With PBEsol, we obtain for the (110) surface of CoFe (Pm-3m) (9.9 Å film) a mean distance to the closest neighbouring atom of 2.385 Å, a film thickness measured between the outermost atomic centers of 7.981 Å and a shortest interatomic distance d_min of 2.326 Å.